formula  symmetry  method  result
inverse spinel NiGa$_{2}$O$_{4}$  P4$_{1}$22  r2SCAN+U  conduction-band effective mass 0.29 m_e
BiZn$_{2}$O$_{2}$(PO$_{4}$)  Pnma  r2SCAN  shear modulus G 42.4 GPa; Young's modulus 113 GPa; Poisson's ratio 0.33; density ρ 6.31 g/cm^3; bulk modulus 108 GPa; universal anisotropy index A^U 1.4
Y$_{3}$SbS  Cmcm  r2SCAN+rVV10  E$_{form}$ -1.53 eV per atom
Ta5FeRu6  Immm  r2SCAN  density of states at the Fermi level 0.44 per eV per atom